DFT results

the gas-phase oxygen transfer Pt(CH2CHCH2)2 + N2O → PtO(CH2CHCH2)2 + N2 by ωB97X-D3(BJ) (remark: a species has a lower, rearranged form) -> Pt-O distance (new bond in the first product) 1.76 Å, Pt-O Mayer bond order (new bond in the first product) 1.59, Hirshfeld charge on the Pt in the first product 0.48 e
the gas-phase silylation Pt(acac)2 + SiH2Cl2 → Pt(SiHCl2)(acac) + Hacac, Hacac: acetylacetone (enol), acac: acetylacetonate by ωB97X-D3(BJ) -> Pt-O distance (reacting bond in the first reactant) 1.99 Å, Pt-O Mayer bond order (reacting bond in the first reactant) 1.21, Hirshfeld charge on the Pt in the first reactant 0.34 e, H-Si distance (reacting bond in the second reactant) 1.47 Å, H-Si Mayer bond order (reacting bond in the second reactant) 0.94